## NiTi2S4 in C2/m
HSE06 results
calculated min. direct gap: 0.66 eV

## orthorhombic ScPS in #62
HSE06 results
calculated min. direct gap: 0.89 eV
calculated SOC-corrected band gap: 0.06 eV
calculated minimum direct band gap with spin-orbit coupling: 0.88 eV

## tetragonal BaSr₂CrO₅ in #140
r2SCAN+U results
calculated min. direct gap: 1.89 eV

## RbTeSe in C2
HSE06 results
calculated min. direct gap: 1.24 eV
calculated SOC-corrected band gap: 1.19 eV

## monoclinic CsNa₂Tl₃Cl₆ in #12
HSE06 results
calculated min. direct gap: 4.18 eV
calculated SOC-corrected band gap: 3.96 eV
calculated minimum direct band gap with spin-orbit coupling: 3.99 eV

## monoclinic CaBeTeO₅ in #15
HSE06 results
calculated min. direct gap: 4.58 eV
calculated SOC-corrected band gap: 4.59 eV
calculated minimum direct band gap with spin-orbit coupling: 4.59 eV

## triclinic PdSeICl in #2
r2SCAN+rVV10 results
calculated min. direct gap: 0.98 eV
calculated SOC-corrected band gap: 0.69 eV

## monoclinic Cu₂AmO₂(PO₄)₂ in #12
HSE06 results
calculated min. direct gap: 2.73 eV